Q: What does RPBE give for Al self-interstitial diffusion along the Σ3 (111)[1-10] symmetric tilt GB in CsCl-type NiAl (remark: not checked against measurements; the defect's lowest form includes an antisite, and might come apart)?
A: The segregation energy relative to the same defect in bulk NiAl (negative = favourable) is -3.82 eV.